DFT results

crystal  case  functional  remark  result
vacuum-separated HfO2 (101) slab containing 8 cation planes and constructed from the non-centrosymmetric orthorhombic structure (space group Pca2_1)  c is the polar axis, no adsorbates, in-plane lattice allowed to relax, areas and surface polarity labels refer to the as-cut slab  r2SCAN on r2SCAN+rVV10 geometries  not checked against measurements; the film left that phase as it relaxed, and what it became depends on the search  slab energy in excess of the bulk crystal divided by the total area of both surfaces 1.253 J/m^2; total energy relative to the bulk m-phase (P21/c) 417.4 meV per cation; vacuum level step across the film (positive-polarization side minus negative-polarization side) -0.01 eV
isolated slab with 6 metal-atom layers built from bulk P42/nmc ZrO2 in the (001) orientation  reference cell for hkl: 3.6 × 3.6 × 5.2 Å, adsorbate loading per face: 3 H2O per 26 Å²  PBEsol on r2SCAN+rVV10 geometries  not checked against measurements; the film left that phase as it relaxed, and what it became depends on the search  slab energy in excess of the bulk crystal and free H2O at 0 K, divided by the total area of both surfaces -0.631 J/m^2; total energy referenced to the bulk monoclinic (P21/c) crystal and isolated H2O molecules at T = 0 K -91.0 meV per cation
vacuum-separated Hf0.5Zr0.5O2 (001) slab containing 6 cation planes and constructed from the non-centrosymmetric orthorhombic structure (space group Pca2_1)  polar axis c, Hf and Zr in alternate planes, with 1 × (O²⁻ added on the positive face and O²⁻ taken off on the negative face) per 26 Å² cell, faces named by its polarization as cut  r2SCAN on r2SCAN+rVV10 geometries  not checked against measurements; the film left that phase as it relaxed, and what it became depends on the search  slab energy in excess of the bulk crystal divided by the total area of both surfaces 1.473 J/m^2; total energy relative to the bulk m-phase (P21/c) 460.6 meV per cation; vacuum level step across the film (positive-polarization side minus negative-polarization side) 0.00 eV